Computed values

Task: estimate the GGA-PBEsol result for Hf2VN3 (hafnium vanadium nitride) [No. 139] (same cell size and shape as Hf2ZrN3).
Answer: mean distance to the closest neighbouring atom 2.185 Å and average of the 6 shortest interatomic distances from the V site 2.255 Å

Q: What does GGA-PBE give for TiO2 (anatase) (uniaxial ε_[001] = -2.25%, ε⊥ = 0)?
A: The mean distance to the closest neighbouring atom is 1.940 Å, the shortest Ti–X distance (X in the first shell) is 1.940 Å and the longest Ti–neighbour distance in the first coordination sphere is 1.987 Å.

Q: What does GGA-PBEsol give for a sheet of GeS2 (+3% uniaxial strain in its plane, at right angles to a shortest lattice vector)?
A: The mean distance to the closest neighbouring atom is 2.250 Å, the out-of-plane distance between the outermost atoms is 2.822 Å, the shortest S–X distance (X in the first shell) is 2.243 Å, the longest S–neighbour distance in the first coordination sphere is 2.265 Å and the in-plane transverse strain is 0.143 %.

Q: What does GGA-PBEsol give for Pt6GeSi2 [No. 189] (uniaxial ε_[11-20] = -3%, ε⊥ = 0)?
A: The mean distance to the closest neighbouring atom is 2.418 Å, the shortest Pt–X distance (X in the first shell) is 2.339 Å and the longest Pt–neighbour distance in the first coordination sphere is 2.863 Å.